Calculated properties

the aqueous reaction H2O + Si2H6 → SiH2(OH)(SiH3) + H2, undissociated molecules at 1 mol/L in pure water, no explicit solvent / LC-ωPBE-D3(BJ)/SMD//B3LYP-D4 (remark: checked against only a few measurements) / free energy of reaction ΔGr (T = 25 °C): -44.6 kJ mol⁻¹
β-silicon nitride [P63/m, hexagonal], H_{i}–Al_{Si} pair, charge 0, C1 symmetry, local vibrational mode: the highest of 5, mainly a stretch of N-H / HSE06 at r2SCAN's lattice (remark: rough, as the stretch pulls hard on its neighbours) / harmonic vibrational wavenumber: 2778 1/cm